Computed values

H_i in a-InGaZnO₄ (quench rate 270 K/ps), simulation cell of 168 atoms, sample ID 6, Fermi level at the conduction band bottom, energies vs. ½H₂
functional: HSE06 hybrid DFT
remark: a learned potential made the glass; the activation energy is too high, to judge by measurements
E_f + Em (lowest formation energy, long-range migration barrier), q = +1: 0.12 eV